At the RPBE//r2SCAN+rVV10 level, the reaction O-SiMe3* + Zr(NMe2)4 → O-Zr(NMe2)3* + SiMe3(NMe2) (inhibitor's displacement; following O-H* + SiMe3(NMe2) → O-SiMe3* + HNMe2; the grafted Si is bonded to one O of the surface) on α-cristobalite SiO2(101) with 4.9 single silanols per nm² (1.63 nm² cell) (remark: not checked against measurements) shows a reactant adsorption energy (negative if bound) of 0.51 eV and a reaction energy for the lowest-energy site found, between separated reactants and separated products of -0.11 eV.

According to RPBE//r2SCAN+rVV10, the ligand transfer F* + SiCl(CH3)3 → Cl* + SiF(CH3)3, which hands Cl to a top Al atom (originally bonded to 6 F) on alpha-AlF3 (01-12), 6-fold coordinated site (1.92 nm² cell) (remark: not checked against measurements) has a reactant adsorption energy before reaction (negative means binding) of -0.04 eV, an energy of reaction from the isolated reactants to the adsorbed products, without desorption of 0.75 eV and a reaction energy ΔE = E(separated products) − E(separated reactants), lowest-energy surface structure found of 0.07 eV.

According to ωB97M-V//r2SCAN+rVV10, the ligand transfer F* + SiCl(CH3)3 → Cl* + SiF(CH3)3, which hands Cl to a top Ga atom (originally bonded to 5 F) on 5-fold site on the GaF3(01-12) surface (2.01 nm² cell) (remark: not checked against measurements) has a reactant adsorption energy before reaction (negative means binding) of -1.22 eV and an energy of reaction from the isolated reactants to the adsorbed products, without desorption of -1.55 eV.

According to RPBE//r2SCAN+rVV10, the ligand transfer F* + Al(CH3)2(OCH3) → OCH3* + AlF(CH3)2, which hands OCH3 to a top Zn atom (originally bonded to 4 F and 1 O) on fluorine-passivated wurtzite ZnO(10-10) with 11.9 fluorine atoms per nm² (1.34 nm² cell) (remark: not checked against measurements; the surface is metastable, as it has a lower form) has a reactant adsorption energy before reaction (negative means binding) of -0.82 eV.

According to RPBE//r2SCAN+rVV10, the etch step CH3Cl(g) → CH3 (on 1 O) + Cl (on 1 Al), with the surface's O-Al and O-Al formed (CH3Cl breaking its C-Cl bond) on bare (0001) surface of α-Al2O3 (1.37 nm² cell) (remark: not checked against measurements) has a reactant adsorption energy before reaction (negative means binding) of -0.34 eV and an energy change from the separated reactants to the product of -1.02 eV.

At the rev-vdW-DF2//r2SCAN+rVV10 level, the reaction Te(C2H5)2(g) → TeC2H5* + C2H5* (dissociative adsorption; TeC2H5 goes to the Ga atom and C2H5 to the P atom) at two bonded surface atoms (bare Ga and bare P) on bare GaP(110) (1.25 nm² cell) (remark: not checked against measurements) shows an E_ads before reaction (negative = bound) of -1.40 eV and a relative energy of the product (non-interacting reactants taken as zero) of -1.80 eV.

At the RPBE//r2SCAN+rVV10 level, the ligand transfer Cl* + Hdmae → dmae* + HCl (dmae = 2-dimethylaminoethoxide), which hands dmae to a top Cu atom (originally bonded to 3 Cl) on (110) CuCl surface (1.60 nm² cell) (remark: not checked against measurements; other bonds change too; the whole slab distorted, so it may not be the real surface) shows a reactant adsorption energy before reaction (negative means binding) of 0.26 eV.

According to RPBE//r2SCAN+rVV10, the reaction Pt(MeCp)Me3 → Pt(MeCp)Me2* + Me* (dissociative adsorption) on Al(111) clean surface (1.10 nm² cell) (remark: not checked against measurements) has a reactant adsorption energy (negative if bound) of 0.50 eV and a reaction energy ΔE, separated reactants → product, at the most favorable site found of -0.24 eV.